DFT results

## MoOBr3 adsorbed on Mo(111)
RPBE//rev-vdW-DF2 results
remark: the same calculation in rev-vdW-DF2 missed its lab check on binding energies; some starts fell apart, so it may be short-lived
harmonic free energy of adsorption at 10 Pa (200 °C): -2.30 eV
harmonic free energy of adsorption at 10 Pa (300 °C): -2.00 eV
harmonic free energy of adsorption at 10 Pa (400 °C): -1.70 eV